calcium cobalt gallium carbide CaCo₁₀Ga₃C (space group Fmm2, No. 42) by DFT (PBE) => magnetization M 0.64 μB/atom
CdZnAs4 (space group F222) by DFT (r2SCAN) => polycrystalline shear modulus in the Voigt-Reuss-Hill approximation 26.81 GPa, Young's modulus E in the Hill approximation 68.04 GPa, Hill-averaged Poisson ratio 0.269, polycrystalline P-wave velocity 3.872 km s⁻¹, speed of sound (shear waves, polycrystal) 2.178 km s⁻¹
Pd-Pt compound Pd₂Pt₃ (space group I4/mmm, No. 139) by EAM (force field) => elastic stiffness coefficient c44 80.78 GPa
GaBPSb (space group P3m1, No. 156), biaxially strained by -1.6% in the (101̄0) plane by PET-MAD-S 1.6 (machine-learned potential) => lowest optical-branch frequency at the BZ center (negative for an imaginary mode) 82.56 1/cm